DFT results

Mn$_4$PdFe in Amm2, orthorhombic by PBEsol+DMFT => maximum PM-phase persistent d-shell moment 0.954 Bohr magnetons, largest instantaneous d-electron local moment 2.296 Bohr magnetons, effective mass enhancement 1.871
MnPdGa$_2$ in P4/mmm, tetragonal by PBEsol+DMFT (remark: not the ground state) => maximum PM-phase persistent d-shell moment 2.345 Bohr magnetons, largest instantaneous d-electron local moment 2.834 Bohr magnetons
MnAsSiO in Pmma, orthorhombic by PBEsol+DMFT (remark: not the ground state) => maximum PM-phase persistent d-shell moment 3.502 Bohr magnetons, largest instantaneous d-electron local moment 3.689 Bohr magnetons
Co$_2$PtNi in Amm2, orthorhombic, -1.5% biaxial strain in the (100) plane by PBEsol+DMFT => maximum PM-phase persistent d-shell moment 1.035 Bohr magnetons, largest instantaneous d-electron local moment 1.692 Bohr magnetons, effective mass enhancement 2.301
Hf$_2$Pt$_2$Co$_2$ZnGa in P$\bar{4}$m2, tetragonal by PBEsol+DMFT => maximum PM-phase persistent d-shell moment 0.919 Bohr magnetons, largest instantaneous d-electron local moment 1.564 Bohr magnetons, effective mass enhancement 2.798
Mo$_2$VSe$_2$Te$_4$ in P3m1, trigonal, +1% biaxial strain in the (0001) plane by PBEsol+DMFT => maximum PM-phase persistent d-shell moment 0.761 Bohr magnetons, largest instantaneous d-electron local moment 1.927 Bohr magnetons, effective mass enhancement 1.635
Ba$_2$IrRhNb$_2$F$_2$ in P$\bar{4}$m2, tetragonal, on the lattice of Ba2IrRhSb2F2 by PBEsol+DMFT => maximum PM-phase persistent d-shell moment 0.455 Bohr magnetons, largest instantaneous d-electron local moment 1.804 Bohr magnetons, effective mass enhancement 1.263
1T-titanium(IV) telluride in P$\bar{3}$m1, trigonal, -3% biaxial strain in the (11-20) plane by PBEsol+DMFT => maximum PM-phase persistent d-shell moment 0.101 Bohr magnetons, largest instantaneous d-electron local moment 1.557 Bohr magnetons, effective mass enhancement 1.151
TaV$_2$S$_3$Se$_3$ in Cm, monoclinic, on the lattice of TaMo2S3Se3 by PBEsol+DMFT => maximum PM-phase persistent d-shell moment 0.708 Bohr magnetons, largest instantaneous d-electron local moment 1.903 Bohr magnetons, effective mass enhancement 1.613
YNbN$_2$ in P6$_3$/mmc, hexagonal by PBEsol+DMFT => maximum PM-phase persistent d-shell moment 0.025 Bohr magnetons, largest instantaneous d-electron local moment 1.580 Bohr magnetons
PdRu$_5$Ge$_3$ in Amm2, orthorhombic by PBEsol+DMFT => maximum PM-phase persistent d-shell moment 0.205 Bohr magnetons, largest instantaneous d-electron local moment 1.550 Bohr magnetons, effective mass enhancement 1.252
Fe4Co3Ni in I4/mmm by PBEsol+DMFT => maximum PM-phase persistent d-shell moment 2.308 Bohr magnetons, largest instantaneous d-electron local moment 2.611 Bohr magnetons
BaLaFeHfO$_6$ in I$\bar{4}$, tetragonal by PBEsol+DMFT (remark: not the ground state) => maximum PM-phase persistent d-shell moment 4.708 Bohr magnetons, largest instantaneous d-electron local moment 4.734 Bohr magnetons
NiCuZn$_2$Se$_4$ in I$\bar{4}$2m, tetragonal by PBEsol+DMFT => maximum PM-phase persistent d-shell moment 0.497 Bohr magnetons, largest instantaneous d-electron local moment 1.162 Bohr magnetons, effective mass enhancement 1.513
Fe4IrIn5 in P4/mmm by PBEsol+DMFT => maximum PM-phase persistent d-shell moment 1.622 Bohr magnetons, largest instantaneous d-electron local moment 2.189 Bohr magnetons, effective mass enhancement 3.333
V$_3$MnIr$_4$ in Cmmm, orthorhombic by PBEsol+DMFT => maximum PM-phase persistent d-shell moment 1.899 Bohr magnetons, largest instantaneous d-electron local moment 2.705 Bohr magnetons, effective mass enhancement 2.171
CrSi in P21/c, -3% uniaxial strain along [100] by PBEsol+DMFT => maximum PM-phase persistent d-shell moment 0.299 Bohr magnetons, largest instantaneous d-electron local moment 1.960 Bohr magnetons, effective mass enhancement 1.353
NbSe$_2$Cl$_2$, 2D form, +2% uniaxial strain in its plane, at right angles to a shortest lattice vector, other dimensions held by PBEsol+DMFT => maximum PM-phase persistent d-shell moment 0.000 Bohr magnetons, largest instantaneous d-electron local moment 1.579 Bohr magnetons
PtPdHgIn in Pmmm, orthorhombic by PBEsol+DMFT => maximum PM-phase persistent d-shell moment 0.019 Bohr magnetons, largest instantaneous d-electron local moment 0.631 Bohr magnetons, effective mass enhancement 1.008
FeSn$_4$ in P4/mcc, tetragonal by PBEsol+DMFT => maximum PM-phase persistent d-shell moment 0.457 Bohr magnetons, largest instantaneous d-electron local moment 1.766 Bohr magnetons, effective mass enhancement 1.464
Fe$_{13}$Ge$_3$ in Pm$\bar{3}$m, cubic, +1.5% biaxial strain in the (001) plane, other dimensions held by PBEsol+DMFT => maximum PM-phase persistent d-shell moment 2.332 Bohr magnetons, largest instantaneous d-electron local moment 2.588 Bohr magnetons
Nb2BiS6 in C2/m, -1% biaxial strain in the (001) plane by PBEsol+DMFT => maximum PM-phase persistent d-shell moment 0.037 Bohr magnetons, largest instantaneous d-electron local moment 1.659 Bohr magnetons, effective mass enhancement 1.070
Al$_3$NbW$_2$Ag$_2$ in Pmm2, orthorhombic, at 3 GPa by PBEsol+DMFT => maximum PM-phase persistent d-shell moment 0.089 Bohr magnetons, largest instantaneous d-electron local moment 1.714 Bohr magnetons, effective mass enhancement 1.022
TaMn2Ga in P4/mmm, +3.6% biaxial strain in the (001) plane by PBEsol+DMFT => maximum PM-phase persistent d-shell moment 1.029 Bohr magnetons, largest instantaneous d-electron local moment 2.139 Bohr magnetons, effective mass enhancement 2.317